Computed values

Q: What does DFT (PBEsol) give for a neutral N vacancy in B1 InN (N-rich environment, 32 atoms per supercell)?
A: The ΔE_f is 1.39 eV.

Q: What does r2SCAN meta-GGA give for a neutral Al vacancy in Ga2AlSb3 in P3m1 (24-atom cell, from the pure elements)?
A: The ΔE_f is 2.46 eV.

Task: estimate the r2SCAN meta-GGA result for neutral Tl on the In site in tetragonal TlInSe2 (vs. pure elements, 32 atoms/cell) (remark: doubtful: it includes the strain energy of another functional's geometry).
Answer: ΔE_f 1.24 eV

Q: What does PET-OMat-S (machine-learned potential) give for a neutral Se vacancy in SnCdSeTe in R3m (28-atom cell, from the pure elements)?
A: The ΔE_f is 2.00 eV.

Q: What does SevenNet-0 (machine-learned potential) give for neutral O at an interstitial site in IrPtPd2Si4 in Pm (vs. pure elements, 32 atoms/cell)?
A: The ΔE_f is -1.18 eV.

Task: estimate the DFT-LDA result for neutral Cr on the Au site in AuCrO2 in C2/m (vs. pure elements, 32 atoms/cell).
Answer: ΔE_f -0.41 eV

Task: estimate the MACE-MPA-0 (machine-learned potential) result for a neutral Si vacancy (next to 3 Mo, 5 Si and 2 W) in W2MoSi6 in Fmmm (vs. pure elements, 27 atoms/cell).
Answer: ΔE_f 2.02 eV

Q: What does DFT (PBE) give for a neutral Cd vacancy (site 1 of 2) in CdZn2Te3 in Cm (vs. pure elements, 36 atoms/cell)?
A: The ΔE_f is 2.20 eV.

Task: estimate the DFT (PBE) result for a neutral Mg vacancy in MgZnO2 in R-3m (vs. pure elements, 28 atoms/cell) (remark: doubtful: it includes the strain energy of another functional's geometry).
Answer: ΔE_f 6.92 eV

Q: What does PW91 give for a neutral Si vacancy (next to 1 Si and 3 Sn) in SiSn in R3m (Si-rich environment, 32 atoms per supercell) (remark: doubtful: it includes the strain energy of another functional's geometry)?
A: The ΔE_f is 1.36 eV.

Task: estimate the SevenNet-0 (machine-learned potential) result for a neutral O vacancy (site 1 of 2) in HfZrSi2O8 in I-4m2 (vs. pure elements, 36 atoms/cell).
Answer: ΔE_f 6.07 eV

Q: What does MS2 give for a neutral Nb vacancy in NbWS4 in P-6m2 (vs. pure elements, 24 atoms/cell) (remark: doubtful: it includes the strain energy of another functional's geometry)?
A: The ΔE_f is 5.71 eV.

Task: estimate the DFT (PBE) result for a neutral N vacancy (next to 3 Hf and 3 Ti) in HfTi2N3 in P-3m1 (vs. pure elements, 24 atoms/cell) (remark: doubtful: it includes the strain energy of another functional's geometry).
Answer: ΔE_f 2.88 eV

Task: estimate the DFT (PBEsol) result for a neutral native C interstitial in W2CSi in P6_3/mmc (vs. pure elements, 32 atoms/cell) (remark: doubtful: it includes the strain energy of another functional's geometry).
Answer: ΔE_f 0.56 eV

Q: What does MACE-MPA-0 (machine-learned potential) give for a neutral Ta vacancy in Ba2AlTaO6 in P4/mmm (40-atom cell, from the pure elements)?
A: The ΔE_f is 13.74 eV.

Q: What does PET-OMat-S+D3(BJ) (machine-learned potential) give for a neutral As vacancy (next to 4 Ga) in InGa3As4 in Amm2 (vs. pure elements, 32 atoms/cell)?
A: The ΔE_f is 3.17 eV.

Q: What does DFT (PBEsol) give for a neutral F interstitial in NiO in R-3m (28-atom cell, O-rich) (remark: doubtful)?
A: The ΔE_f is 1.50 eV.

Task: estimate the DFT (PBE) result for neutral Ti on the Zr site in CrTiZrN3 in P3m1 (vs. pure elements, 24 atoms/cell).
Answer: ΔE_f -0.01 eV

Q: What does PBE+D3(BJ) give for neutral Se on the Te site (site 1 of 2) in Cd6S3SeTe2 in P3m1 (vs. pure elements, 36 atoms/cell) (remark: doubtful: it includes the strain energy of another functional's geometry)?
A: The ΔE_f is -0.85 eV.

Q: What does r2SCAN meta-GGA give for a neutral C vacancy in 3C-SiC in F-43m (Si-rich environment, 54 atoms per supercell) (remark: doubtful: it includes the strain energy of another functional's geometry)?
A: The ΔE_f is 4.50 eV.

Task: estimate the DFT (PBE) result for neutral Ga on the Al site in In2GaAlO6 in R3 (vs. pure elements, 40 atoms/cell).
Answer: ΔE_f 2.91 eV

Task: estimate the r2SCAN meta-GGA result for a neutral Te interstitial in MgCdTe2 in P-4m2 (32-atom cell, from the pure elements).
Answer: ΔE_f 1.67 eV

Task: estimate the PET-MAD-S 1.6 (machine-learned potential) result for neutral La on the Zn site in La2Pd2ZnSn in Pc (vs. pure elements, 24 atoms/cell) (remark: doubtful: it relaxed to a cell whose proportions differ from the given one's by over 8%).
Answer: ΔE_f 1.25 eV

Q: What does DFT (PBEsol) give for neutral Sn on the Ge site (site 2 of 4) in SnGe4 in C2/m (Ge-rich environment, 30 atoms per supercell)?
A: The ΔE_f is -0.04 eV.